amorphous Al2O3 with 7.2 OH per nm², reaction [C5H7O2]* + Mo(NtBu)2(NMe2)2 → NMe2* + [C5H7O2]Mo(NtBu)2(NMe2) (Mo(NtBu)2(NMe2)2 = bis(tert-butylimido)bis(dimethylamido)molybdenum) at a full inhibitor layer of acetylacetone (enol) (bound by Hacac + OH* → C5H7O2* + H2O; 3.6 per nm²), 1.11 nm² cell; HSE06-D3(BJ)//r2SCAN+rVV10 (remark: not checked against measurements; a lower path may exist; from a constrained structure, not a true saddle; one patch of a glass that a learned potential made; the slab has a lower form); transition-state energy (relative to the separated reactants) 5.72 eV
clean W(110) surface, reaction [C4H10O3P]H* + Hf(MeCp)2Me(OMe) → [C4H10O3P]Hf(MeCp)2(OMe)* + CH4 (Hf(MeCp)2Me(OMe) = methoxo(methyl)bis(methylcyclopentadienyl)hafnium) at a full inhibitor layer of butylphosphonic acid (bound by BuPO3H2 → PC4H10O3* + ½ H2; 5.4 per nm²), 1.48 nm² of surface per supercell; rev-vdW-DF2//r2SCAN+rVV10 (remark: not checked against measurements; from a constrained structure, not a true saddle); transition-state energy (relative to the separated reactants) 4.91 eV; activation barrier (from the adsorbed state) 5.46 eV
methylated a-SiO2 (SiOCH model) with 2.8 Si-CH3 and 1.4 OH per nm², reaction Ru(tmm)(CO)3 → Ru(tmm)(CO)2* + CO (Ru(tmm)(CO)3 = tricarbonyl(trimethylenemethane)ruthenium) at a full inhibitor layer of HCOOH (bound by HCOOH + OH* → CHO2* + H2O; 1.4 per nm²), 1.45 nm² of surface per supercell; HSE06-D3(BJ)//r2SCAN+rVV10 (remark: not checked against measurements; an unconfirmed saddle; one patch of a glass that a learned potential made; the slab may have a lower form); transition-state energy (relative to the separated reactants) 1.22 eV; activation barrier (from the adsorbed state) 1.79 eV; shift of the transition-state energy by the inhibitor (inhibited less uninhibited surface, each at its best site) 0.07 eV
O-terminated TiN(111) with 1 ML O on the sites of the next N layer and H on 1/3 of the O atoms, reaction O-H* + MoOF4 → O-MoF4(OH)*, 0.93 nm² of surface per supercell; RPBE//r2SCAN+rVV10 (remark: r2SCAN+rVV10 missed its lab check on barriers); transition-state energy (relative to the separated reactants) 0.18 eV
β-Si3N4(0001) with 6.0 × 10¹⁴ cm⁻² OH and 6.0 × 10¹⁴ cm⁻² NH, reaction O-[C3H9Si]* + HfCl4 → O-HfCl3* + [C3H9Si]Cl at a full inhibitor layer of (dimethylamino)trimethylsilane (bound by SiMe3(NMe2) + H* → SiC3H9* + C2H7N; 2.0 per nm²), 1.50 nm² of surface per supercell; ωB97M-V//r2SCAN+rVV10 (remark: not checked against measurements; the slab has a lower form); transition-state energy (relative to the separated reactants) 1.23 eV; activation barrier (from the adsorbed state) 1.63 eV; reaction energy (from the separated reactants to the adsorbed products) 0.26 eV; reaction energy (from the separated reactants to the separated products) 0.51 eV
clean Ru(0001) surface, reaction RuCp2 → C10H9Ru* + H* (by C-H scission; RuCp2 = bis(cyclopentadienyl)ruthenium) at a full inhibitor layer of acetylacetone (enol) (bound by Hacac → C5H7O2* + ½ H2; 2.5 per nm²), 1.57 nm² of surface per supercell; optB88-vdW//r2SCAN+rVV10 (remark: not checked against measurements; the inhibitors move aside, over an unknown barrier); transition-state energy (relative to the separated reactants) 0.57 eV; activation barrier (from the adsorbed state) 1.51 eV; shift of the transition-state energy by the inhibitor (inhibited less uninhibited surface, each at its best site) 2.13 eV; reaction energy (from the separated reactants to the adsorbed products) 0.26 eV
a-HfO2 with an OH site density of 6.7 sites/nm², reaction O-H* + HfCp(NMe2)3 → O-Hf(C5H5)(NMe2)2* + HNMe2 (HfCp(NMe2)3 = (cyclopentadienyl)tris(dimethylamido)hafnium) at a full inhibitor layer of butyl(dimethylamino)dimethylsilane (bound by SiMe2(nBu)(NMe2) + H* → SiC6H15* + C2H7N; 2.5 per nm²), less one molecule per cell,, 1.19 nm² of surface per supercell; ωB97M-V//r2SCAN+rVV10 (remark: not checked against measurements; one patch of a glass that a learned potential made); transition-state energy (relative to the separated reactants) -0.24 eV; activation barrier (from the adsorbed state) 0.86 eV; shift of the transition-state energy by the inhibitor (inhibited less uninhibited surface, each at its best site) 1.57 eV; reaction energy (from the separated reactants to the adsorbed products) -1.16 eV; reaction energy (from the separated reactants to the separated products) -1.07 eV
clean Mo(110) surface, reaction [C5H14NSi]* + GaMe3 → Me* + [C5H14NSi]GaMe2* (GaMe3 = trimethylgallium) at a full inhibitor layer of (dimethylamino)trimethylsilane (bound by SiMe3(NMe2) → SiC5H14N* + ½ H2; 2.0 per nm²), 1.54 nm² of surface per supercell; rev-vdW-DF2//r2SCAN+rVV10 (remark: not checked against measurements; from a constrained structure, not a true saddle); transition-state energy (relative to the separated reactants) 0.36 eV; activation barrier (from the adsorbed state) 0.71 eV
clean Cu(111) surface, reaction Hf(NMe2)4 → Hf(NMe2)3* + NMe2* (Hf(NMe2)4 = tetrakis(dimethylamido)hafnium) at a full inhibitor layer of acetic acid (bound by AcOH → C2H3O2* + ½ H2; 6.7 per nm²), less one molecule per cell,, 1.48 nm² of surface per supercell; optB88-vdW//r2SCAN+rVV10 (remark: not checked against measurements; the inhibitors move aside, over an unknown barrier); transition-state energy (relative to the separated reactants) -0.29 eV; activation barrier (from the adsorbed state) 0.69 eV; reaction energy (from the separated reactants to the adsorbed products) -0.64 eV
Si0.5Ge0.5(100)-2×1 capped with one Cl per dimer atom, etch step (*Ge)GeCl3 + Cl(g) → *Ge• + GeCl4(g) (Cl• breaking the last Ge-Ge back bond; once the site has reacted with 2 Cl2), one Ge at the site starts with bonds of 2.17, 2.17 and 2.18 Å to Cl and 2.57 Å to another Ge, simulation cell of 1.22 nm²; HSE06-D3(BJ)//r2SCAN+rVV10 (remark: this method missed its lab check on barriers; a lower path may exist; includes the strain of a crowded layer; one random arrangement of the alloy; semilocal DFT tends to lower or remove radicals' barriers; without the halogen atom's spin-orbit coupling); transition-state energy (relative to the separated reactants) 0.17 eV
Na2Si2O5 in the amorphous state, reaction Na-O + H2O → Na-OH + H-O of one molecule with one Na-O bond, at one 2.2 Å bond picked for a low transition state and for a low product, with the attacked Na bonded to 3 O, and the leaving O to 1 Si and 2 Na at angles of 87° and 145° to the bond; r2SCAN on r2SCAN+rVV10 geometries (remark: barely checked against measurements; a learned potential made the glass; other bonds change too; probably about 0.2 eV too low, to judge by coupled cluster on molecules; the search is unsure in glasses with a metal; the product is barely a minimum); transition-state energy (relative to the free gas and the empty glass) -0.83 eV; activation barrier (from the molecule's lowest state beside the bond) 0.26 eV
amorphous TiO2 with 4.1 OH per nm², reaction O-H* + MoO2Cl2 → O-MoO2Cl* + HCl at a full inhibitor layer of 3-hexyne (bound by hexyne + H* → C6H11*; 2.7 per nm²), less one molecule per cell,, 1.46 nm² cell; r2SCAN+rVV10 (remark: not checked against measurements; an unconfirmed saddle; one patch of a glass that a learned potential made); transition-state energy (relative to the separated reactants) -0.89 eV; activation barrier (from the adsorbed state) 0.14 eV; shift of the transition-state energy by the inhibitor (inhibited less uninhibited surface, each at its best site) -0.02 eV